Calculated properties

Compound	Space group	System	Theory	Remark	Result
uncovered (110) face of tantalum	-	band of the bend of CH bonded to two C and two Ta (mixed with the C-C stretch of CH bonded to two C and two Ta; the 3rd highest in wavenumber of 9 such; one mode per cell) at the reacting site after the step RuCp2 → Ru(C5H5)* + C5H5*, cell area 1.2 nm²	rev-vdW-DF2	such values missed their lab check in r2SCAN+rVV10; the product may have lower forms	harmonic vibrational wavenumber ν̃ 1134 1/cm
planar-constrained hexagonal h-AlN with 8.33% of the cations replaced by Zn and 8.33% by Ti	-	in-plane cell vectors of the wurtzite phase's (0001) plane scaled by -3% biaxial strain, one special quasi-random Al₄₀Zn₄Ti₄N₄₈ cell	r²SCAN	the same calculation in HSE06 missed its lab check	calculated E_g (counting any defect levels) 1.62 eV
hafnon (hafnium orthosilicate)	-	F_{O}-Ti_{Hf} complex, charge 0, spin 1/2, about Cs symmetry, nucleus: F with 1 Si at 1.65 Å and 1 Hf at 2.23 Å, part of the defect, 2.77 Å from the atom with the most spin	r2SCAN on HSE06 geometries	-	net unpaired spin inside the atomic Voronoi polyhedron 0.019 electrons
N-substituted 2H-MoTe₂ (P63/mmc, 1.56% of Te replaced, N_N = 4.1×10²⁰ cm⁻³)	-	layered bulk, neutral dopants in a periodic supercell, undoped r2SCAN+rVV10 lattice parameters, without SOC	TASK on r2SCAN+rVV10 geometries	not checked against measurements; its carriers are neither clearly free nor bound; the valence band edge is ill-defined	calculated ⟨E⟩ − E_v of the majority-spin impurity band in the bandgap 0.12 eV; calculated E_bottom(in-gap impurity band, majority spin) − E_V 0.08 eV; calculated upper limit of the majority-spin band of impurity gap states above the valence-band maximum (VBM) 0.15 eV; fractional occupancy f of the majority-spin impurity band within the gap 97 %; N character of the majority-spin in-gap impurity band 7 %; contribution of the atoms neighboring N to the majority-spin in-gap impurity band 15 %
(0001) face of wurtzite-structure ZnO after hydroxylation, carrying 5.6 OH bridges per nm²	-	surface Zn atom (bonded to 4 O, and to F of the adsorbate; 1.0 Å below the adsorbate-free surface's top heavy atom) beside reacted NF3 (split into NO (with O from the slab, on O) and 3 × F (on Zn)), adsorbed at a surface density of 0.92 × 10¹⁴ per cm²	r2SCAN ΔSCF on r2SCAN+rVV10 geometries	its lab check passed, but had no case like this; the slab has an unscreened polarization field; the slab's own field lowers the top's lines by roughly 0.2 eV against the substrate's; other products may be lower	Zn 2p3/2 chemical shift referenced to the substrate's own Zn 2p3/2 line 0.02 eV; initial-state Zn 2p3/2 chemical shift referenced to the substrate signal -0.60 eV
gaseous GaMe(dmae)	-	name: (2-dimethylaminoethoxo)(methyl)gallium	binary-encounter-Bethe (BEB) theory on G0W0 levels//ωB97X-D3(BJ)	this method missed its lab check	peak total electron-impact ionisation cross-section 22.1 Å²
baddeleyite (zirconium oxide)	-	Pt_{Zr}, M_tot = 2 μ_B at q = +2, M_tot = 1 μ_B at q = +1	HSE	the same atoms are lower as another defect; the host also self-traps holes; such barriers missed their lab check, and real ones can be far lower	classical barrier for hole capture at charge state +1 (configuration-coordinate diagram) 0.08 eV
adsorbate-free β-Ga₂O₃(010)	-	etch step CF3I(g) → CF3 (on 1 O) + I (on 2 Ga), with the surface's Ga-O formed, and Ga-O and Ga-O parted (CF3I breaking its C-I bond), 1.37 nm² surface cell	r2SCAN+rVV10	the surface is metastable, as it has a lower form; charges from the smooth valence density	QTAIM charge of the reacting Ga atom in the transition state 1.76 e; QTAIM charge of the reacting O atom in the transition state -1.18 e; QTAIM charge of the reacting C atom in the transition state 2.26 e; QTAIM charge of the reacting I atom in the transition state -0.18 e
Al₂O₃ on (0001)-oriented Al₀.₂₅Ga₀.₇₅N	-	Ga atom (bonded to 1 F at 1.83 Å and 3 N at 1.92 to 1.93 Å; bonded to the added F; 1.1 Å into the Al0.25Ga0.75N from the interface at the Ga face (0001) of Al0.25Ga0.75N) at a Ga dangling bond (backed by three N) with added F (charge 0; 0.2 Å into the Al0.25Ga0.75N from the interface at the Ga face (0001) of Al0.25Ga0.75N) in a stack	r2SCAN ΔSCF on HSE06 geometries	atoms' shifts narrowly missed their lab check; one small model of the interface; the glass has partly ordered	ΔBE (Ga 2p, same atom, with defect minus without) 0.68 eV
hydroxyl-covered (0001) face of alpha-Al₂O₃ bearing 15.3 bridged OH groups per square nanometre	-	C atom (in a molecule with no bond to the surface; bonded to 2 H, O and C) of intact adsorbed BuOH, adsorbed at a surface density of 0.73 × 10¹⁴ per cm²	r2SCAN+rVV10	-	d_min(C–H) 1.09 Å; length of the longest carbon–hydrogen bond 1.10 Å; C–O bond length 1.42 Å; r(C-C) 1.52 Å; height above the topmost non-hydrogen atom of the adsorbate-free surface 3.5 Å
low-cristobalite SiO₂(101) (single-silanol coverage: 4.9 nm⁻²)	-	band of the bend of CH bonded to two C and Hf (the 6th highest in wavenumber of 6 such; 3 modes per cell) at the reacting site before the step O-Hf(C5H5)(NMe2)(OH)* + H2O → O-Hf(C5H5)(OH)2* + HNMe2 (earlier: HfCp(NMe2)3 binds at O-H and loses NMe2 as HNMe2, then H2O replaces the grafted group's NMe2 with OH, releasing HNMe2), cell area 1.6 nm²	rev-vdW-DF2	not checked against measurements	IR intensity per cell from the dynamic dipole normal to the surface 17 km/mol
interstitial H in a non-crystalline In-Ga-Sn mixed oxide (In:Ga:Sn = 4:1:1 by moles of metal)	-	155-atom cell, configuration 6	HSE06 (relaxed in HSE06)	a learned potential made the glass; the activation energy is too high, to judge by measurements on In-Ga-Zn oxides	effective long-range hopping barrier with the deepest site as energy zero, charge +1 1.54 eV
amorphous 2:1:3 indium-gallium-zinc oxide	-	O atom (bonded to 3 In and 1 Zn; to 3 In without the defect; 3.10 Å from the defect) at interstitial H (charge -1; as a hydroxyl; nearest metals Zn at 2.5 Å, Zn at 2.6 Å, In at 2.8 Å, Ga at 3.0 Å and In at 3.2 Å)	r²SCAN	such values missed their lab check; a learned potential made the glass; it may ionize in a larger cell; metals trap two of the electrons, and in HSE06 such forms are almost never as stable as charge +1; includes a lasting rearrangement of the glass; the sign means little, as η is near 1	C_Q (e²qQ/h) of ¹⁷O 2.20 MHz; quadrupolar asymmetry 0.92
luzonite Ga3AlAs4	P-43m	Mg on Ga's site, an ordered alloy	HSE06 + a hydrogenic model with r2SCAN's band mass	not checked against measurements	acceptor ionization energy (−1/0) 0.04 eV; (−1/0) thermodynamic transition level below the conduction band edge 1.63 eV
uncovered (110) face of molybdenum	-	surface Mo atom (bonded to 10 Mo, and to Zn and C of the adsorbate; 0.1 Å above the adsorbate-free surface's top heavy atom) beside intact adsorbed ZnMe2, adsorbed at a surface density of 0.89 × 10¹⁴ per cm²	r2SCAN ΔSCF on r2SCAN+rVV10 geometries	its lab check passed, but had no case like this; at best metastable, as a reacted form is lower	binding energy of the Mo 3d5/2 photoemission line (zero at the Fermi level, calibrated using one measured line) 227.76 eV; Mo 3d5/2 chemical shift referenced to the substrate's own Mo 3d5/2 line -0.14 eV; initial-state Mo 3d5/2 chemical shift referenced to the substrate signal -0.01 eV; core-hole screening contribution to the Mo 3d5/2 BE shift relative to the substrate signal -0.13 eV
surface reaction CO(ads) → C(ads) + O(ads) on Ir(111) with CO preadsorbed at a coverage of 3.9 nm⁻²	-	surface cell area 1.03 nm²	rev-vdW-DF2	-	r(C···O) of the scissile bond in the transition structure 1.83 Å; TS imaginary mode frequency with a frozen slab (absolute value) 469 1/cm; net atomic Bader charges summed over the adsorbate in the transition state -0.91 e; E_ZPE(TS) − E_ZPE(IS) -0.08 eV
uncovered (110) face of tungsten	-	Si atom (in SiH; bonded to H, and to 4 W of the surface) of the adsorbed product of the step SiH2* → SiH* + H* (earlier: SiH4 dissociates at its bond to H, then the fragment gives H to the face), adsorbed at a surface density of 0.88 × 10¹⁴ per cm²	r2SCAN ΔSCF on r2SCAN+rVV10 geometries	not checked against measurements; the product may have lower forms	XPS chemical shift of Si 2p3/2 vs. Si bonded to 4 H in SiH₄(g) (adsorbate-free surface work function added) -3.57 eV; initial-state Si 2p3/2 binding energy shift (vs. Si bound to 4 H in gaseous SiH₄, work function of the adsorbate-free surface added) 0.48 eV; final-state (FS) term of the Si 2p3/2 CLS (ref. Si bound to 4 H in SiH₄ gas, adsorbate-free surface WF added) -4.05 eV
molybdenum(IV) sulfide (MoS₂)	-	PKA on the S sublattice, 2H phase, CN = 3 (Mo), 150-atom supercell, T = 0 K, r2SCAN+rVV10 lattice parameters, v₀ ∥ [0.7 0.3 -1 0.48], 31° from a bond axis, miss distance 0.8 Å to the S atom 4.4 Å ahead, single MD trajectory, 51.4 eV PKA	r2SCAN molecular dynamics	-	recoil atom displacement after 442.21 fs 6.52 Å; recoil atom displacement after 665.53 fs 6.65 Å; recoil atom displacement after 992.02 fs 6.51 Å
tantalum disilicide (TaSi₂)	#180	V_Ta–Cl complex, Cl with 5 Si and 1 Ta neighbors	r²SCAN	-	minimum Cl-Si distance 2.23 Å; minimum Cl-Ta distance 2.59 Å; off-centre distance of chlorine from the closest ideal tantalum site (vacated) 0.97 Å
S vacancy with added Cl near the interface of amorphous HfO₂ on monolayer WS₂	-	interface 1, 1.5 Å deep in the monolayer WS₂	HSE06+D3(BJ)	one site in one model; its depth differs with its charge	integrated spin density in charge state -1 0.00 Bohr magnetons; Cl–Hf bond length, the shortest bond of the Cl atom, in charge state -1 2.531 Å; IAO partial charge on Cl (charge state -1) -0.50 e
gallium(III) phosphide (GaP)	#216	PKA on the P sublattice, PKA bonded to 4 Ga, 144-atom supercell, T = 0 K, recoil about 3° off [110] and 33° from the direction to a bonded neighbor, impact parameter 0.2 Å with the P atom 3.9 Å ahead	r2SCAN molecular dynamics	-	maximum kinetic energy of any atom other than the PKA at a recoil energy of 6.91 eV 1.6 eV; maximum kinetic energy of any atom other than the PKA at a recoil energy of 8.29 eV 1.9 eV; maximum kinetic energy of any atom other than the PKA at a recoil energy of 9.95 eV 2.2 eV; maximum kinetic energy of any atom other than the PKA at a recoil energy of 11.9 eV 2.6 eV; maximum kinetic energy of any atom other than the PKA at a recoil energy of 14.3 eV 3.0 eV; maximum kinetic energy of any atom other than the PKA at a recoil energy of 15.7 eV 3.2 eV
galena (PbS)	Fm-3m	Sn on S's site	HSE	spin-orbit coupling matters here, and is left out; a lower state may be missing; this method missed its lab check	(−2/+4) thermodynamic transition level above the valence band edge 0.39 eV; (−2/+4) thermodynamic transition level below the conduction band edge 0.42 eV
heavily bismuth-doped 4H-SiC (P6_3mc) with 1.56% carbon-site substitution (7.6×10²⁰ cm⁻³)	-	neutral dopant in a periodic supercell, hexagonal site with 4 Si neighbors, undoped r2SCAN lattice parameters, 3m site symmetry, without SOC	HSE06 on r2SCAN geometries	not checked against measurements; another form is close in energy, and other methods may prefer it	doped-to-undoped band velocity ratio at the Fermi surface, corrected for supercell band folding 0.95; band-unfolding weight on the Fermi surface 92 %; Bi-projected weight of the band at E_F 2.7 %; contribution of the replaced host atom to the band at the Fermi surface before doping 0.3 %
reaction AlH3(N(CH3)3)* → AlH2(N(CH3)3)* + H* on Al-terminated D023-ZrAl3(110)	-	-	rev-vdW-DF2	this method puts whole depositions too far uphill	ΔE_rxn (species adsorbed separately) -0.10 eV